Computed values

According to HSE06, substitutional rhodium on the aluminum site in Ga3AlP4 [P-43m] (ordered compound, μ_i set to the pure elements) (remark: a hybrid suits this metal reservoir poorly; not checked against measurements) has a defect formation energy at mid-gap of 1.95 eV, a ground-state defect charge for E_F − E_V = E_g/2 of -1 e, a formation energy (charge +2, Fermi level at VBM) of 1.25 eV, a formation energy (charge -1, Fermi level at VBM) of 3.09 eV and a formation energy (charge -2, Fermi level at VBM) of 5.12 eV.
According to HSE06, an interstitial silver atom in galena (PbS) [Fm-3m] (atoms exchanged with reservoirs of the pure elements) (remark: a lower state may be missing; not checked against measurements) has a defect formation energy at mid-gap of 1.36 eV, a ground-state defect charge for E_F − E_V = E_g/2 of 1 e and a formation energy (charge +1, Fermi level at VBM) of 0.96 eV.
According to r2SCAN+rVV10 with HSE06 band edges, Re on Al's site in GaAlSb2 [P-4m2] (an ordered alloy, with the pure elements as reservoirs) (remark: not checked against measurements) has a defect formation energy at mid-gap of 3.63 eV and a ground-state defect charge for E_F − E_V = E_g/2 of 0.00 e.
According to HSE06, substitutional calcium on the arsenic site in α-As2Te3 (Wyckoff letter i, multiplicity 4, first shell of 3 Te, mean neighbour distance 2.67 Å, atoms exchanged with the pure elements) (remark: not checked against measurements) has a defect formation energy at mid-gap of -2.97 eV, a ground-state defect charge for E_F − E_V = E_g/2 of -1 e, a formation energy (charge +1, Fermi level at VBM) of -2.66 eV and a formation energy (charge -1, Fermi level at VBM) of -2.60 eV.
At the r2SCAN with HSE06 band edges level, substitutional cobalt on the aluminum site in rhombohedral perovskite LaAlO3 (atoms exchanged with reservoirs of the pure elements) (remark: not checked against measurements) shows a defect formation energy at mid-gap of 5.20 eV and a ground-state defect charge for E_F − E_V = E_g/2 of 0.00 e.
According to HSE06, Mo on Zn's site in zinc-blende ZnS [F-43m] (with the pure elements as reservoirs) (remark: a hybrid suits this metal reservoir poorly; not checked against measurements) has a defect formation energy at mid-gap of 3.03 eV, a ground-state defect charge for E_F − E_V = E_g/2 of 1 e, a formation energy (charge +2, Fermi level at VBM) of 0.22 eV, a formation energy (charge +1, Fermi level at VBM) of 1.34 eV, a formation energy (charge 0, Fermi level at VBM) of 3.31 eV and a formation energy (charge -1, Fermi level at VBM) of 6.34 eV.
According to rev-vdW-DF2 with HSE06 band edges, substitutional manganese on the aluminum site in Al7BN8 [Cm] (ordered alloy, 4b site with 4 N nearest neighbors at an average distance of 1.90 Å, chemical potentials set to those of the pure elements) (remark: not checked against measurements) has a defect formation energy at mid-gap of 3.29 eV and a ground-state defect charge for E_F − E_V = E_g/2 of 0.00 e.
At the HSE06 level, an interstitial argon atom in rhombohedral Bi2Se3 [R-3m] (atoms exchanged with reservoirs of the pure elements) (remark: a lower state may be missing; not checked against measurements) shows a defect formation energy at mid-gap of 2.34 eV, a ground-state defect charge for E_F − E_V = E_g/2 of 0.00 e and a formation energy (charge 0, Fermi level at VBM) of 2.34 eV.
According to HSE06, substitutional gold on the antimony site in orthorhombic Sb2Se3 (4c Wyckoff site, 6 Se neighbors at an average of 2.95 Å, chemical potentials referenced to the elemental phases (Δμ_i = 0)) (remark: not checked against measurements) has a defect formation energy at mid-gap of 1.06 eV, a ground-state defect charge for E_F − E_V = E_g/2 of -2 e, a formation energy (charge +4, Fermi level at VBM) of 0.24 eV, a formation energy (charge 0, Fermi level at VBM) of 1.17 eV, a formation energy (charge -1, Fermi level at VBM) of 1.79 eV and a formation energy (charge -2, Fermi level at VBM) of 2.50 eV.
At the HSE06 level, substitutional potassium on the gallium site in GaAl3P4 [P-43m] (ordered compound, μ_i set to the pure elements) (remark: not checked against measurements) shows a defect formation energy at mid-gap of 4.37 eV, a ground-state defect charge for E_F − E_V = E_g/2 of -1 e, a formation energy (charge +1, Fermi level at VBM) of 4.02 eV, a formation energy (charge 0, Fermi level at VBM) of 4.57 eV, a formation energy (charge -1, Fermi level at VBM) of 5.52 eV and a formation energy (charge -2, Fermi level at VBM) of 6.86 eV.
According to r2SCAN with HSE06 band edges, interstitial Si in cubic La2O3 [Ia-3] (with the pure elements as reservoirs) (remark: a lower state may be missing; an unsure finite-size correction; not checked against measurements) has a defect formation energy at mid-gap of -1.85 eV and a ground-state defect charge for E_F − E_V = E_g/2 of 4 e.
According to rev-vdW-DF2 with HSE06 band edges, substitutional potassium on the niobium site in ferroelectric LiNbO3 [R3c] (atoms exchanged with reservoirs of the pure elements) (remark: not converged with the cell's size; not checked against measurements) has a defect formation energy at mid-gap of 9.49 eV and a ground-state defect charge for E_F − E_V = E_g/2 of -4 e.